Calculated properties

PBEsol predicts that Rh2In3Sn in Fmm2 has an average distance from In to its 15 nearest neighbors of 3.219 Å.